DFT results

Compound; Case; Functional; Average distance from indium to the coordinated carboxyl oxygen [Å]; d_avg(In–OH₂) [Å]; Total number of HBs donated to the outer solvating waters; Number of H-bonds accepted by the solute from the outer waters
In(C2HO4)(H2O)5²⁺ (aq); "octahedral, singlet, ligand bound by 1 carboxyl O, protonated at carboxyl O; ligand, in any protonation state: oxalate"; B3LYP-D4/C-PCM with 12 explicit outer waters; 2.165; 2.205; 10; 3